Computed values

| formula | space group | theory | result |
|---|---|---|---|
| Mn3Sn | Fm-3m | r²SCAN | shortest Mn–Mn bond length 2.77 angstrom; d$_{NN}$(Mn–Sn) 2.77 angstrom |
| Ba$_8$Ag$_2$Au | C2/m | r²SCAN | d$_{NN}$(Ba–Au) 3.24 angstrom; d$_{NN}$(Ba–Ag) 3.36 angstrom |
| Mg2PtGa | P63/mmc | r²SCAN | d$_{NN}$(Pt–Ga) 2.52 angstrom; d$_{NN}$(Mg–Pt) 2.87 angstrom |
| KPuSn2F8 | P-1 | r²SCAN | d$_{NN}$(Sn–F) 2.05 angstrom; d$_{NN}$(Pu–F) 2.21 angstrom; d$_{NN}$(K–F) 2.61 angstrom |
| YHf$_2$F$_{11}$ | Ibam | r²SCAN | d$_{NN}$(Hf–F) 2.03 angstrom; d$_{NN}$(Y–F) 2.27 angstrom |
| C$_{22}$H$_{16}$N$_2$O$_{14}$ | P$\bar{1}$ | r²SCAN+rVV10 | d$_{NN}$(H–O) 0.99 angstrom; d$_{NN}$(C–H) 1.08 angstrom; d$_{NN}$(C–O) 1.22 angstrom; d$_{NN}$(O–N) 1.30 angstrom; shortest C–C bond length 1.37 angstrom |
| Ba$_2$RhZn$_6$ | P$\bar{3}$m1 | r²SCAN | d$_{NN}$(Rh–Zn) 2.52 angstrom; d$_{NN}$(Ba–Zn) 3.36 angstrom |
| C$_{10}$H$_6$Br$_2$Cl$_4$CuN$_2$ | C2/c | r²SCAN+rVV10 | d$_{NN}$(Cu–Cl) 2.24 angstrom |
| tetragonal calcium dichloride | - | r²SCAN+rVV10 | d$_{NN}$(Ca–Cl) 2.72 angstrom |
| ZnMn4F10 | R-3m | r²SCAN+U | d$_{NN}$(Zn–F) 2.10 angstrom; d$_{NN}$(Mn–F) 2.19 angstrom |
| Rb$_2$Cd$_3$(SO$_4$)$_3$(OH)$_2$·2H$_2$O | Cmc2$_1$ | r²SCAN | d$_{NN}$(H–O) 0.97 angstrom; d$_{NN}$(S–O) 1.47 angstrom; d$_{NN}$(Cd–O) 2.26 angstrom; d$_{NN}$(Rb–O) 2.96 angstrom |
| C$_3$H$_7$N$_{11}$O$_2$ | Cc | r²SCAN+rVV10 | d$_{NN}$(H–N) 1.02 angstrom; d$_{NN}$(O–N) 1.24 angstrom; shortest N–N bond length 1.28 angstrom; d$_{NN}$(C–N) 1.32 angstrom |
| BaTiRuP$_2$ | I$\bar{4}$m2 | r²SCAN | d$_{NN}$(Ru–P) 2.43 angstrom; d$_{NN}$(Ti–P) 2.43 angstrom; d$_{NN}$(Ba–P) 3.37 angstrom |
| Ta6Mo5Sn | Immm | r²SCAN | d$_{NN}$(Ta–Mo) 2.75 angstrom; d$_{NN}$(Ta–Sn) 2.88 angstrom |
| NH$_4$Y(SO$_4$)$_2$·H$_2$O | P2$_1$/c | r²SCAN | d$_{NN}$(H–O) 0.97 angstrom; d$_{NN}$(N–H) 1.02 angstrom; d$_{NN}$(S–O) 1.46 angstrom; d$_{NN}$(Y–O) 2.29 angstrom |
| Nd$_4$GeO$_8$ | Pnma | r²SCAN | d$_{NN}$(Ge–O) 1.77 angstrom; d$_{NN}$(Nd–O) 2.26 angstrom |
| Na$_3$TbDy$_2$O$_6$ | C2/m | r²SCAN | d$_{NN}$(Dy–O) 2.29 angstrom; d$_{NN}$(Tb–O) 2.30 angstrom; d$_{NN}$(Na–O) 2.51 angstrom |
| TlIn$_5$Se$_8$ | C2/m | r²SCAN+rVV10 | d$_{NN}$(In–Se) 2.54 angstrom; d$_{NN}$(Tl–Se) 3.32 angstrom |
| Cu$_3$Ag | C2/m | r²SCAN | shortest Cu–Cu bond length 2.48 angstrom; d$_{NN}$(Cu–Ag) 2.65 angstrom |
| FrRb2I3 | P-3m1 | r²SCAN+rVV10 | d$_{NN}$(Rb–I) 3.66 angstrom; d$_{NN}$(Fr–I) 3.88 angstrom |
| Zr$_5$Sn$_3$ | P6$_3$/mcm | r²SCAN | shortest Zr–Zr bond length 2.90 angstrom; d$_{NN}$(Zr–Sn) 2.92 angstrom |
| AgZnAl2 | P2/m | r²SCAN | d$_{NN}$(Ag–Al) 2.72 angstrom; d$_{NN}$(Zn–Al) 2.72 angstrom |
| Li$_4$CdSn$_2$S$_7$ | Cc | r²SCAN | d$_{NN}$(Sn–S) 2.36 angstrom; d$_{NN}$(Li–S) 2.40 angstrom; d$_{NN}$(Cd–S) 2.54 angstrom |
| C$_{10}$H$_6$Cl$_6$CuN$_2$ | C2/c | r²SCAN+rVV10 | d$_{NN}$(C–H) 1.08 angstrom; d$_{NN}$(C–N) 1.34 angstrom; shortest C–C bond length 1.38 angstrom; d$_{NN}$(C–Cl) 1.72 angstrom; d$_{NN}$(Cu–N) 1.99 angstrom; d$_{NN}$(Cu–Cl) 2.23 angstrom |
| LaCu2In2 | C2/m | r²SCAN | shortest Cu–Cu bond length 2.56 angstrom; d$_{NN}$(Cu–In) 2.62 angstrom; d$_{NN}$(La–Cu) 3.05 angstrom |
| ZrVCl6 | P-31c | r²SCAN+U+rVV10 | d$_{NN}$(Zr–Cl) 2.48 angstrom; d$_{NN}$(V–Cl) 2.49 angstrom |
| C$_{12}$H$_{14}$AgF$_6$N$_6$Sb | C2/c | r²SCAN+rVV10 | d$_{NN}$(C–H) 1.08 angstrom; d$_{NN}$(C–N) 1.32 angstrom; d$_{NN}$(Sb–F) 1.89 angstrom; d$_{NN}$(Ag–N) 2.10 angstrom |
| Pd$_5$In$_2$Ga | Pbam | r²SCAN | d$_{NN}$(Pd–Ga) 2.57 angstrom; d$_{NN}$(Pd–In) 2.74 angstrom |
| TiSbS2 | C2/c | r²SCAN | d$_{NN}$(Ti–S) 2.42 angstrom; d$_{NN}$(Sb–S) 2.77 angstrom |
| Ba$_2$Co(OH)$_6$ | P2$_1$/c | r²SCAN+U | d$_{NN}$(O–H) 0.97 angstrom; d$_{NN}$(Co–O) 2.07 angstrom; d$_{NN}$(Ba–O) 2.68 angstrom |
| C10H10Cl6N2Pt | Ibam | r²SCAN+rVV10 | d$_{NN}$(N–H) 1.02 angstrom; d$_{NN}$(H–C) 1.08 angstrom; shortest C–C bond length 1.38 angstrom; d$_{NN}$(Pt–Cl) 2.33 angstrom |
| Mg$_6$AuSn | P4/mmm | r²SCAN | d$_{NN}$(Mg–Au) 2.98 angstrom; shortest Mg–Mg bond length 2.98 angstrom; d$_{NN}$(Mg–Sn) 3.06 angstrom |